{"formula": "SrCaSn2O6", "sg": "Pmn21", "case": "(110) surface, ending in Sr (out of SrO) over O, O (out of SrO) and O", "xc": "DFT-r2SCAN", "occupied surface-state energy referenced to the valence band top [eV]": 0.63, "depth of empty surface states below the conduction band minimum [eV]": 0.14, "directionally averaged tensile surface stress [N/m]": 0.7}
{"formula": "Au2Sb3Xe2F19", "sg": "P-1", "case": "(010) surface, ending in half a plane of F over Xe", "xc": "r²SCAN+rVV10", "occupied surface-state energy referenced to the valence band top [eV]": 0.39, "depth of empty surface states below the conduction band minimum [eV]": 0.40, "directionally averaged tensile surface stress [N/m]": 0.3}
{"formula": "Ba(O2)2", "sg": "P21/c", "case": "(0 1 0) slab, O termination above O and Ba", "xc": "DFT-r2SCAN", "occupied surface-state energy referenced to the valence band top [eV]": 0.16, "directionally averaged tensile surface stress [N/m]": 0.4}
{"formula": "Zn2Si2AsP3", "sg": "C2", "case": "(100) surface, ending in half a plane of P over ZnSi", "xc": "DFT-r2SCAN", "occupied surface-state energy referenced to the valence band top [eV]": 0.12, "depth of empty surface states below the conduction band minimum [eV]": 0.49, "directionally averaged tensile surface stress [N/m]": 1.2}
{"formula": "Ca3ZnO4", "sg": "P4/mmm", "case": "(1 1 1) slab, a half-occupied layer of CaO termination above CaO and ZnO", "xc": "DFT-r2SCAN", "occupied surface-state energy referenced to the valence band top [eV]": 0.42, "directionally averaged tensile surface stress [N/m]": 0.3}
{"formula": "MnSc2Se4", "sg": "Fd-3m", "case": "(110) surface, ending in half a plane of Sc over Se", "xc": "DFT-r2SCAN", "occupied surface-state energy referenced to the valence band top [eV]": 0.56, "directionally averaged tensile surface stress [N/m]": 0.6}
{"formula": "Na2RuO3", "sg": "C2/c", "case": "(1 1 1) slab, O termination above O", "xc": "DFT-r2SCAN", "occupied surface-state energy referenced to the valence band top [eV]": 0.24, "depth of empty surface states below the conduction band minimum [eV]": 0.26, "directionally averaged tensile surface stress [N/m]": 0.2}
{"formula": "dolomite-type CaSn(BO3)2", "case": "(10-14) slab, O termination above O and B", "xc": "DFT-r2SCAN", "occupied surface-state energy referenced to the valence band top [eV]": 0.81, "depth of empty surface states below the conduction band minimum [eV]": 0.52, "directionally averaged tensile surface stress [N/m]": 1.4}
{"formula": "Sr2CaIrO6", "sg": "P21/c", "case": "(1 0 -1) slab, O termination above O", "xc": "DFT-r2SCAN", "occupied surface-state energy referenced to the valence band top [eV]": 0.51, "directionally averaged tensile surface stress [N/m]": 0.3}
{"formula": "BaAu2S2", "sg": "I41/amd", "case": "(1 0 1) slab, a half-occupied layer of Au termination above BaS", "xc": "r²SCAN+rVV10", "occupied surface-state energy referenced to the valence band top [eV]": 0.18, "directionally averaged tensile surface stress [N/m]": 0.7}
{"formula": "Ca4BiNTe", "sg": "Cmcm", "case": "(1 0 1) slab, Ca4BiNTe termination above Ca4BiNTe", "xc": "r²SCAN+rVV10", "occupied surface-state energy referenced to the valence band top [eV]": 0.17, "directionally averaged tensile surface stress [N/m]": 0.6}
{"formula": "clathrate-I Si", "case": "(1 0 0) slab, a half-occupied layer of Si termination above 2 Si", "xc": "DFT-r2SCAN", "occupied surface-state energy referenced to the valence band top [eV]": 0.68, "depth of empty surface states below the conduction band minimum [eV]": 0.37, "directionally averaged tensile surface stress [N/m]": 0.9}
{"formula": "Sr2ZnO3", "sg": "Pnma", "case": "(101) surface, ending in Sr over 2 O and Sr", "xc": "DFT-r2SCAN", "occupied surface-state energy referenced to the valence band top [eV]": 0.29, "depth of empty surface states below the conduction band minimum [eV]": 1.67, "directionally averaged tensile surface stress [N/m]": -0.4}
{"formula": "rocksalt YN", "sg": "Fm-3m", "case": "(1 1 0) slab, YN termination above YN", "xc": "DFT-r2SCAN", "occupied surface-state energy referenced to the valence band top [eV]": 0.32, "directionally averaged tensile surface stress [N/m]": 0.9}
{"formula": "BaAlF5", "sg": "P212121", "case": "(001) surface, ending in 2 F over Ba", "xc": "DFT-r2SCAN", "occupied surface-state energy referenced to the valence band top [eV]": 0.20, "directionally averaged tensile surface stress [N/m]": 0.8}
{"formula": "Zn2Ge3O8", "sg": "P4332", "case": "(2 1 0) slab, O termination above a half-occupied layer of Zn and Ge2O3", "xc": "DFT-r2SCAN", "occupied surface-state energy referenced to the valence band top [eV]": 0.78, "directionally averaged tensile surface stress [N/m]": -0.4}
{"formula": "Ca2Sn3O8", "sg": "C2/m", "case": "(1 1 0) slab, O termination above O and Ca", "xc": "DFT-r2SCAN", "occupied surface-state energy referenced to the valence band top [eV]": 0.70, "directionally averaged tensile surface stress [N/m]": 0.7}
{"formula": "C2H20CuLi2N6O22P6", "sg": "P-1", "case": "(10-1) surface, ending in O (out of HNO2) over O (out of HP2O3), H (out of HO), H, O (out of HO), H, HP2O2 (out of HP2O3), HNO (out of HNO2) and O", "xc": "r²SCAN+rVV10", "occupied surface-state energy referenced to the valence band top [eV]": 0.24, "directionally averaged tensile surface stress [N/m]": -0.1}
{"formula": "BaZnP2O7", "sg": "P-1", "case": "(0 1 0) slab, ZnO2 termination above O", "xc": "DFT-r2SCAN", "occupied surface-state energy referenced to the valence band top [eV]": 0.36, "directionally averaged tensile surface stress [N/m]": 0.4}
{"formula": "Al10Ge2O19", "sg": "Cmc21", "case": "(0 1 0) slab, AlO2 termination above Al", "xc": "DFT-r2SCAN", "occupied surface-state energy referenced to the valence band top [eV]": 0.78, "directionally averaged tensile surface stress [N/m]": 0.3}
{"formula": "Mg3Fe4V6O24", "sg": "P-1", "case": "(0 1 0) slab, O (out of FeO3) termination above FeO2 (out of FeO3) and V", "xc": "r²SCAN+U", "occupied surface-state energy referenced to the valence band top [eV]": 0.48, "directionally averaged tensile surface stress [N/m]": 1.7}
{"formula": "CaMgB14", "sg": "Imma", "case": "(0 1 0) slab, a half-occupied layer of CaMg termination above B", "xc": "DFT-r2SCAN", "occupied surface-state energy referenced to the valence band top [eV]": 0.69, "depth of empty surface states below the conduction band minimum [eV]": 0.26, "directionally averaged tensile surface stress [N/m]": 0.8}
{"formula": "CaGeO3 perovskite", "sg": "Pnma", "case": "(1 0 0) slab, 2 O termination above Ca", "xc": "DFT-r2SCAN", "occupied surface-state energy referenced to the valence band top [eV]": 0.48, "directionally averaged tensile surface stress [N/m]": 1.0}
{"formula": "γ-Y2Si2O7", "sg": "P21/c", "case": "(010) surface, ending in O over O and Y", "xc": "DFT-r2SCAN", "occupied surface-state energy referenced to the valence band top [eV]": 0.52, "depth of empty surface states below the conduction band minimum [eV]": 0.29, "directionally averaged tensile surface stress [N/m]": 1.5}
{"formula": "scheelite-type ZrSiO4", "case": "(1 0 1) slab, ZrO termination above O", "xc": "DFT-r2SCAN", "occupied surface-state energy referenced to the valence band top [eV]": 0.41, "depth of empty surface states below the conduction band minimum [eV]": 0.24, "directionally averaged tensile surface stress [N/m]": 1.1}
{"formula": "Ba2Bi2O2S3", "sg": "C2/m", "case": "(010) surface, ending in Ba2Bi2O2S3 over Ba2Bi2O2S3", "xc": "r²SCAN+rVV10", "occupied surface-state energy referenced to the valence band top [eV]": 0.49, "depth of empty surface states below the conduction band minimum [eV]": 0.55, "directionally averaged tensile surface stress [N/m]": 0.2}
{"formula": "Ba2SrO3", "sg": "P-3m1", "case": "(10-10) slab, BaO termination above SrO", "xc": "DFT-r2SCAN", "occupied surface-state energy referenced to the valence band top [eV]": 0.47, "depth of empty surface states below the conduction band minimum [eV]": 0.46, "directionally averaged tensile surface stress [N/m]": -0.6}
{"formula": "K2Mg2Si2O7", "sg": "P-31m", "case": "(10-10) slab, KMg termination above 2 O", "xc": "DFT-r2SCAN", "occupied surface-state energy referenced to the valence band top [eV]": 0.21, "directionally averaged tensile surface stress [N/m]": 0.2}
{"formula": "SrV2O6", "sg": "C2/c", "case": "(1 0 0) slab, a half-occupied layer of O termination above O, V, a half-occupied layer of O and Sr", "xc": "DFT-r2SCAN", "occupied surface-state energy referenced to the valence band top [eV]": 0.52, "directionally averaged tensile surface stress [N/m]": -0.1}
{"formula": "Ca2BiO4", "sg": "Fd-3m", "case": "(3 1 1) slab, O (out of 4 O) termination above a half-occupied layer of Ca, 3 O (out of 4 O) and Bi", "xc": "DFT-r2SCAN", "occupied surface-state energy referenced to the valence band top [eV]": 0.15, "directionally averaged tensile surface stress [N/m]": 0.2}
{"formula": "AgRuO3", "sg": "R-3", "case": "(01-12) surface, ending in O over Ru", "xc": "DFT-r2SCAN", "occupied surface-state energy referenced to the valence band top [eV]": 0.26, "directionally averaged tensile surface stress [N/m]": 0.0}
{"formula": "Ba2Cu2CoO2S2", "sg": "I4/mmm", "case": "(1 0 1) slab, a half-occupied layer of O termination above Ba", "xc": "DFT-r2SCAN", "occupied surface-state energy referenced to the valence band top [eV]": 0.12, "directionally averaged tensile surface stress [N/m]": -0.5}